formula, symmetry, system, functional, remark, result
beta-Si3N4, P63/m, "Sb on N's site, charge -1, spin 1/2, on the N site with 3 Si at a mean 1.74 Å, about Cs symmetry, nucleus: N with 3 Si at 1.76 to 1.77 Å, 2.36 Å from the atom with the most spin", DD-PBE0 on HSE06 geometries, this charge is never the stable one, isotropic part of the nitrogen-14 hyperfine tensor 5.77 MHz; ¹⁴N anisotropic hyperfine constant b (A∥ = a + 2b) 1.54 MHz; e²Qq/h (¹⁴N) -1.56 MHz; atomic spin population (Voronoi partitioning) 0.043 electrons
adsorbate-free Mo(110) surface, -, "ordered monolayer of the thiol C6H5F9S (R-SH → RS* + ½ H2, R = 1H,1H,2H,2H-perfluorohexyl), 3.58 × 10¹⁴ molecules/cm², 1 per cell", rev-vdW-DF2, not checked against measurements, energy change per molecule on reaction of the gas with the uncoated surface (negative if energy is released) -2.83 eV; area-normalized reaction energy with respect to the uncoated substrate and the vapor (negative values favorable) -10.1 eV/nm²; bare-surface work function Φ0 4.86 eV
amorphous Ga-Zn oxide (Ga:Zn = 2:1), -, "Ga atom (neighbours O at 1.85, 1.90, 1.94, 1.97 and 2.08 Å; nearest metal Ga at 2.91 Å; 5.39 Å from the defect) at an O vacancy (charge +1; the missing O was bonded to 2 Ga and 2 Zn; nearest metals Ga at 2.2 Å, Ga at 2.3 Å, Zn at 2.4 Å, Zn at 2.6 Å and Ga at 3.5 Å)", r2SCAN, a learned potential made the glass; this form is never the stable one in HSE06, site-projected s spin magnetisation (PAW sphere) 0.002 electrons; p-electron spin moment of the atom within its PAW sphere 0.002 electrons; net spin of d character in the atom's projector augmented-wave sphere 0.000 electrons
an isolated pair of neutral Xe and W atoms, -, "lowest electronic state found, head-on collision, by centre-of-mass energy", scalar-relativistic r2SCAN, not checked against measurements, distance of closest approach r0 at E = 300 eV 1.016 Å; distance of closest approach r0 at E = 1000 eV 0.756 Å; distance of closest approach r0 at E = 3000 eV 0.556 Å
Cu2O(100) with 5.6 bridging OH per nm² (a model of copper's native oxide), -, "reaction [C2H5O]* + HfCl4 → Cl* + [C2H5O]HfCl3 at a full inhibitor layer of ethanol (bound by EtOH + OH* → C2H5O* + H2O; 5.6 per nm²), less one molecule per cell,, 1.43 nm² cell, gas at 10 Pa", transition-state theory on optB88-vdW//r2SCAN+rVV10, "not checked against measurements; from a constrained structure, not a true saddle; in the adsorbed product the ligand only bridges to the surface; other bonds change too; with estimated vibrations", "log₁₀ of the net reaction rate per surface site (s⁻¹) at 150 °C, side reactions ignored 0.0; log₁₀ of the net reaction rate per surface site (s⁻¹) at 250 °C, side reactions ignored -0.1; log₁₀ of the net reaction rate per surface site (s⁻¹) at 350 °C, side reactions ignored -0.1"
w-AlN, -, "v(N)-Mg(Al) complex, charge state +2", r2SCAN, -, mean Bader charge on 2 Al atoms at 3.6 Å from the defect centre 2.40 e; mean Bader charge on 2 Al atoms at 3.8 Å from the defect centre 2.40 e; mean Bader charge on 2 N atoms at 4.0 Å from the defect centre -2.40 e; net atomic charge from Bader analysis for one N atom 5.2 Å from the center of the defect -2.44 e
the gas-phase reaction [Nb(OH)5]2 → 2 Nb(OH)5, -, -, a collision-limit estimate on ωB97M(2)//PBE0-D3(BJ), not checked against measurements, "log10(k∞,max/s⁻¹) at 200 °C 5.8; log10(k∞,max/s⁻¹) at 300 °C 8.5; log10(k∞,max/s⁻¹) at 400 °C 10.5"
bixbyite In2O3, Ia-3, "C on O's site next to interstitial H, charge +1", r2SCAN, -, "net atomic charge from Bader analysis for one O atom 2.0 Å from the center of the defect -1.18 e; net atomic charge from Bader analysis for one In atom 2.2 Å from the center of the defect 1.69 e; In QTAIM charge (single atom, 2.4 Å from the defect centre, lower-valued of 2 site types there) 1.80 e; Bader charge of one In atom 2.4 Å from the defect center (higher value of the 2 types at that distance) 1.87 e; mean Bader charge on 3 O atoms at 3.0 Å from the defect centre -1.28 e; net atomic charge from Bader analysis for one In atom 3.0 Å from the center of the defect 1.87 e"
bare Ru(0001), -, "reaction Ru(tmm)(CO)3 → Ru(tmm)(CO)2* + CO* (Ru(tmm)(CO)3 = tricarbonyl(trimethylenemethane)ruthenium) at a full inhibitor layer of ethanethiol (bound by EtSH → C2H5S* + ½ H2; 6.3 per nm²), less one molecule per cell,, 1.57 nm² cell, gas at 10 Pa", transition-state theory on r2SCAN+rVV10, "not checked against measurements; from a constrained structure, not a true saddle; the inhibitors move aside, over an unknown barrier; the top may be a constrained point on the way into the layer; with estimated vibrations", "Arrhenius Ea of the reaction from the adsorbed state at 250 °C 1.72 eV; lg(A/s⁻¹) for the forward reaction of the adsorbed reactant, T = 250 °C 12.8; base-10 logarithm of the unimolecular rate constant from the adsorbed state in s⁻¹ at 250 °C -3.7; log10 of the one-way (forward) rate per site in s⁻¹ at 250 °C, with no reverse reaction -13.2"
GaInO4Zn, P2/m, "Zn(Ga)-Si(Ga) complex, Ga/Zn row ordering, q = 0", r2SCAN, "such values missed their lab check, which had only other elements", initial-state ΔBE(Ga 2p) vs. defect-free crystal (single atom at r = 4.9 Å from defect center) 0.27 eV
"thermal ALD of Mo3Si on Si-terminated Mo3Si(110) from Mo(N(CH3)2)4, then SiHCl3, then H2", -, "doses: 10 Pa for 2 s then 100 Pa for 10 s then 100 Pa for 10 s, with 5 s purges", a mean-field microkinetic model on rev-vdW-DF2 (worse than guessing on published processes), "this model missed its lab check; growth from the precursor alone may be false; the model has no sink for the precursor's carbon, so any that stays limits growth; some by-products' volatility is assumed; saturation is unsure, as dense layers rebuild the surface; self-limited growth, off the film's composition; the precursor alone deposits more if its residues can form a compound", net growth per cycle (GPC) of Mo at 200 °C 22 atoms/nm²; net growth per cycle (GPC) of Si at 200 °C 2.6 atoms/nm²; net growth per cycle (GPC) of Mo at 300 °C 6.2 atoms/nm²; net growth per cycle (GPC) of Si at 300 °C 12 atoms/nm²; net growth per cycle (GPC) of Mo at 400 °C 5.4 atoms/nm²; net growth per cycle (GPC) of Si at 400 °C 10 atoms/nm²
t-phase (P42/nmc) HfO2 with an uncompensated O-vacancy concentration of 3.12% of O sites, -, "no applied stress or strain, modeled with a Hf32O62 cell", r2SCAN+rVV10, -, cell volume per cation 32.81 Å^3
gas-phase reaction Pt(CO)3(NH3) → Pt(CO)2(NH3) + CO, -, -, CCSD(T)//PBE0-D3(BJ), not checked against measurements, bond dissociation energy at 298 K (as an enthalpy) 50.5 kJ mol⁻¹
amorphous SiO2 with 4.1 OH per nm², -, "band of the rock of CH3 bonded to Si (mixed with the antisymmetric Si-C stretch of CH3 bonded to Si; motion of the slab's own bonds; the 3rd highest in wavenumber of 3 such; 3 modes per cell) at the reacting site after the step O-H* + SiMe3Cl → O-SiMe3* + HCl, 1.5 nm² cell", r2SCAN+rVV10, "such values missed their lab check in r2SCAN+rVV10; one small patch, and a learned potential made the glass; the product may have lower forms; less sure, as it couples to atoms that were held", mean harmonic wavenumber weighted by IR intensity 675 1/cm; harmonic frequency with H replaced by D 526 1/cm
the gas-phase ion-pair formation e⁻ + RuCpEt → RuEt⁺ (rearranged) + Cp⁻ + e⁻, -, -, B2GP-PLYP-D3(BJ)//ωB97X-D3(BJ), not checked against measurements, thermodynamic threshold (T = 0 K) 9.42 eV
short-circuited Al(111)/wurtzite AlN(0001)/Al(111) capacitor, -, "8 cation planes thick, fcc Al strained to fit the film, abrupt single-domain model, polarized from bottom to top, with one N moved from the film's outermost layer into the electrode at the bottom interface, one per 58 Å², neutral cell", r2SCAN+rVV10, not checked against measurements; an electrode reconstructed, total-energy change for uptake of that nitrogen atom by the electrode 1.85 eV; Bader electron transfer from the defect to the bottom electrode atoms -1.71; Bader electron transfer from the defect to the top electrode atoms -0.02; Bader charge of the moved N -2.40 e; depth of the moved N past the electrode's first metal plane 1.96 Å
Zn in place of one Si atom 2.7 Å below the Si-terminated IrSi(011) surface, -, axes b < a < c, r2SCAN+rVV10 on rescaled rev-vdW-DF2 geometries, the same calculation in rev-vdW-DF2 missed its lab check on pure metals, substitutional energy of Zn at the Si site (μ_Zn and μ_Si from the pure solids) 1.72 eV; segregation energy ΔE_seg referenced to a like site 4.5 Å beneath the surface (negative values favour this site) -0.04 eV
reaction Al(dmap)I2* → Al(dmap)I* + I* on Al/Ni-terminated NiAl(110), -, dmap: 1-dimethylamino-2-propoxide, rev-vdW-DF2, "this method missed its lab check; the barrier may be far too high, as the path may not begin at the reactant's lowest pose; the path may not begin at the reactant's pose; no saddle was found on the path", "highest energy on the proposed pathway, relative to the vapor-phase reactant -1.04 eV"
substitutional Sn on the W site in freestanding 2H-WS2 monolayer, -, -, r2SCAN+rVV10, "a lower bound, as the guest's own compounds aren't counted; not checked against measurements", "formation energy of the neutral defect (W-rich, Sn from α-Sn) 5.31 eV; formation energy of the neutral defect (S-rich, Sn from α-Sn) 2.77 eV"
"surface-bound SiH4 on PtSi (011) in the b < a < c axis setting, Si-terminated", -, -, rev-vdW-DF2, -, silicon–hydrogen bond length in the adsorbate 1.49 Å
AlRu, Pm-3m, "freestanding NW (wire axis ∥ [100], D = 0.48 nm), 4-atom Al2Ru2 repeat unit, axial transport at 300 K", PBEsol + non-self-consistent spin-orbit coupling on rescaled r2SCAN geometries, not checked against measurements, ballistic conductance 3.93 G₀; Sharvin conductance per unit area 1.72 ×10¹⁵ S/m²; (G_bal/A)/(G_bal/A)_bulk 1.36; CRTA conductivity divided by the bulk value at identical τ 1.16
gas-phase reaction Ru(C2H5)Cp(CO) + Si(NH2)4 → RuH(NHSi(NH2)3)(C2H5)Cp(CO), -, second reactant: a molecular model of an amino group; surface modeled: silicon nitride, transition-state theory with Eckart tunneling on ωB97M-V//ωB97X-D3(BJ), not checked against measurements, log10 k_HPL at 100 °C (k in cm³/molecule/s) -27.9; log10 k_HPL at 200 °C (k in cm³/molecule/s) -25.3; log10 k_HPL at 300 °C (k in cm³/molecule/s) -23.5; log10 k_HPL at 400 °C (k in cm³/molecule/s) -22.3
gaseous HfF4(SMe2), -, name: (dimethyl sulfide)tetrafluorohafnium, ωB97M-V//ωB97X-D3(BJ), -, change in cation energy upon optimization from the neutral structure to loosely bound fragments -1.18 eV
SiTi, Pnma, "site-exchange disorder, chemical long-range order 0.50 on a scale from 0 for random to 1 for ordered", PBEsol, "the lattice partly rebuilt itself on relaxing; a cell changed shape, which a film might not allow", typical Si–Si NN distance 2.44 Å; typical dNN(Si→Ti) 2.52 Å; typical Ti–Ti NN distance 2.79 Å